Calculated properties

Ac2GeBr2 (R-3m)
functional: r2SCAN+rVV10
EFG Vzz (Br): -2.62 ×10²¹ V/m²
η of the EFG at Br: 0.00
unsigned quadrupole coupling constant (QCC) of Br: 19.5 MHz
highest ν_NQR(Br): 9.77 MHz

K4BaF6 (R-3c)
functional: r²SCAN
EFG Vzz (Ba): -4.67 ×10²¹ V/m²
η of the EFG at Ba: 0.00
unsigned quadrupole coupling constant (QCC) of Ba: 26.7 MHz
highest ν_NQR(Ba): 13.3 MHz
EFG Vzz (F): -1.69 ×10²¹ V/m²
η of the EFG at F: 0.32